PET-MAD-S 1.6 (machine-learned potential) predicts that neutral antisite In on the Ca sublattice in tetragonal Ca₂Cu₃Ga₄In [P4̄m2, No. 115] (30-atom cell, from the pure elements) has a formation energy of 2.59 eV.
PET-OMAD-S (machine-learned potential) predicts that the neutral Zn vacancy in monoclinic Ga₂Sr₂Zn [C2/m, No. 12] (30-atom cell, from the pure elements) has a formation energy of 1.02 eV.
vdW-DF3-opt2 predicts that the neutral Pb vacancy (site 3 of 3) in triclinic Pb₅S₇Sn₂ [P1̄, No. 2] (28-atom cell, from the pure elements) (remark: doubtful: it includes the strain energy of another functional's geometry) has a formation energy of 1.77 eV.
DFT-LDA gives a neutral Pb vacancy (site 4 of 4) in Pb7Se5Te2 [C2/m] (42-atom cell, from the pure elements) (remark: doubtful: it includes the strain energy of another functional's geometry) a formation energy of 2.32 eV.
GGA-PBEsol gives the neutral O interstitial in rhombohedral As₃Be₄Na [R3̄m, No. 166] (32-atom cell, from the pure elements) a formation energy of -2.25 eV.
r²SCAN+SOC gives a neutral N interstitial in monoclinic GaN₈ScY₆ [P2/m, No. 10] (32-atom cell, from the pure elements) a formation energy of 1.73 eV.
vdW-DF3-opt1 predicts that the neutral Ru vacancy (site 1 of 3) in monoclinic NbRu₃Ta₅W₃ [Pm, No. 6] (24-atom cell, from the pure elements) (remark: doubtful: it includes the strain energy of another functional's geometry) has a formation energy of 3.09 eV.
HSE predicts that the neutral Hg vacancy (next to 4 Se) in rhombohedral CdHg₃Se₂Te₂ [R3m, No. 160] (32-atom cell, from the pure elements) (remark: doubtful: it includes the strain energy of another functional's geometry) has a formation energy of 2.46 eV.
r²SCAN predicts that a neutral As vacancy in Ba5As2 [P-1] (28-atom cell, As-rich) has a formation energy of 3.63 eV.
r²SCAN predicts that the neutral Te vacancy in tetragonal Al₂SrTe₄ [I422, No. 97] (28-atom cell, from the pure elements) has a formation energy of 2.75 eV.
PET-OMat-S (machine-learned potential) gives the neutral Ni vacancy in hexagonal NiPb₃Y₅ [P6₃/mcm, No. 193] (36-atom cell, from the pure elements) a formation energy of 0.14 eV.
MS0 predicts that neutral antisite In on the Ba sublattice in tetragonal BaIn₃Zn [I4mm, No. 107] (25-atom cell, from the pure elements) (remark: doubtful: it includes the strain energy of another functional's geometry) has a formation energy of 2.95 eV.
r²SCAN predicts that the neutral H interstitial in trigonal CdCl₆CsV [P312, No. 149] (27-atom cell, from the pure elements) (remark: doubtful: the cells may be in different spin or electronic states, so their differences needn't come from the stated change) has a formation energy of 0.18 eV.
HSE gives neutral antisite Li on the Sb sublattice in cubic Li₂PdSb [F4̄3m, No. 216] (32-atom cell, from the pure elements) (remark: doubtful: it includes the strain energy of another functional's geometry) a formation energy of 1.59 eV.
r²SCAN+rVV10 predicts that the neutral Sb vacancy (site 2 of 2) in monoclinic Al₄As₃InSb₂ [Cm, No. 8] (30-atom cell, from the pure elements) (remark: doubtful: it includes the strain energy of another functional's geometry) has a formation energy of 3.27 eV.
HSE gives the neutral Ti vacancy in hexagonal GeIrTi [P6̄m2, No. 187] (36-atom cell, from the pure elements) (remark: doubtful: it includes the strain energy of another functional's geometry) a formation energy of 3.23 eV.
PET-OMat-S (machine-learned potential) gives the neutral Ta vacancy (next to 4 Mo and 4 Ta) in orthorhombic Mo₂Ta₂W [Fmm2, No. 42] (35-atom cell, from the pure elements) a formation energy of 3.59 eV.
HSE gives neutral antisite N on the S sublattice in monoclinic C₂N₂PbS₂ [C2/c, No. 15] (28-atom cell, from the pure elements) a formation energy of 2.04 eV.
r²SCAN gives a neutral Sb vacancy (site 1 of 3) in In4AsSb3 [Pm] (32-atom cell, from the pure elements) a formation energy of 2.57 eV.
GGA-PBEsol predicts that a neutral Se-on-Te antisite (site 1 of 3) in Pb6SSe2Te3 [P3m1] (36-atom cell, from the pure elements) has a formation energy of -0.30 eV.
MS-PBEl gives the neutral Pd vacancy (site 2 of 4) in tetragonal Pd₉TiY₂ [P4/mmm, No. 123] (24-atom cell, from the pure elements) (remark: doubtful: it includes the strain energy of another functional's geometry) a formation energy of 1.53 eV.
r²SCAN predicts that the neutral C vacancy (site 6 of 6) in trigonal C₆NbTa₃V₂ [P3m1, No. 156] (48-atom cell, from the pure elements) has a formation energy of 0.07 eV.
SevenNet-l3i5+D3(BJ) (machine-learned potential) gives neutral antisite Sn on the Pd sublattice in monoclinic PdS₄Sn [C2/m, No. 12] (36-atom cell, from the pure elements) a formation energy of -0.62 eV.
HSE predicts that a neutral Si interstitial in La2CuSi [R3m] (32-atom cell, from the pure elements) (remark: doubtful: it includes the strain energy of another functional's geometry) has a formation energy of -1.04 eV.
GGA-PBEsol gives the neutral Pt vacancy in rhombohedral Ba₂GaGePt₆ [R3̄m, No. 166] (30-atom cell, from the pure elements) a formation energy of 1.08 eV.
r²SCAN gives the neutral W vacancy (site 2 of 2) in orthorhombic MoSe₈VW₂ [Pmm2, No. 25] (24-atom cell, from the pure elements) (remark: doubtful: it includes the strain energy of another functional's geometry) a formation energy of 4.92 eV.
r²SCAN predicts that neutral antisite vanadium on the Nb sublattice (next to 12 Nb, 1 Pt and 1 V) in tetragonal Nb₆PtV [I4/mmm, No. 139] (32-atom cell, from the pure elements) has a formation energy of 0.11 eV.
r²SCAN+SOC gives the neutral Hf vacancy (site 3 of 3) in rhombohedral C₂Hf₃N₂Zr [R3m, No. 160] (32-atom cell, from the pure elements) a formation energy of 5.34 eV.
HSE predicts that the neutral Nb vacancy (site 1 of 2) in rhombohedral C₃NNb₆ [R3, No. 146] (40-atom cell, from the pure elements) (remark: doubtful: it includes the strain energy of another functional's geometry) has a formation energy of 4.83 eV.
SevenNet-0 (machine-learned potential) gives a neutral Cu-on-Ga antisite (5-fold site) in Y2Pd4CuGa3 [P-4m2] (40-atom cell, from the pure elements) a formation energy of 1.19 eV.
HSE predicts that the neutral Te vacancy (site 4 of 4) in trigonal MoTe₄V [P3̄m1, No. 164] (36-atom cell, from the pure elements) (remark: doubtful: it includes the strain energy of another functional's geometry) has a formation energy of 1.76 eV.
WC predicts that the neutral Si vacancy (4-fold site) in tetragonal Ba₂Ga₄Si₃Zn [P4̄m2, No. 115] (30-atom cell, from the pure elements) (remark: doubtful: it includes the strain energy of another functional's geometry) has a formation energy of 0.20 eV.